YScAu2Ga2 in P-3m1 by r2SCAN => density of states N(E) averaged over approximately EF ± 0.2 eV 0.345 states/eV per atom, polarization-averaged intraband plasma energy 4.300 eV, in-plane Drude plasma frequency 4.391 eV, bare c-axis plasma frequency ωp,c 4.111 eV, ρ × λ (directional average) 18.29 10⁻¹⁶ Ω m², (ρλ)_ab 19.09 10⁻¹⁶ Ω m²
RbCa2Cl5 in Immm, +3.6% shear strain between [010] and [100] by LAK => calculated smallest direct gap 5.427 eV